Simulation summary

At the HSE level, the (001) facet of Ti₃Ni₄Sb₄ [I4̄2m, no. 121] (2 Ni termination above Sb, from the bulk band edges) shows an ionization energy of 4.5 eV.

At the HSE level, the (010) surface of wolframite-type InVO4 [P2/c] (ending in 2 O over In, from the bulk band edges) shows an ionization energy of 7.7 eV.

At the r2SCAN+U level, the (001) facet of BaCrF₄ [I4/mcm, no. 140] (a half-occupied layer of Cr termination above 2 F, from the bulk band edges) shows an ionization energy of 5.7 eV.

At the HSE level, the (112̄0) facet of HfV₂MoO₆ [R3, no. 146] (O termination above O, O and HfV₂Mo, from the bulk band edges) shows an ionization energy of 5.0 eV.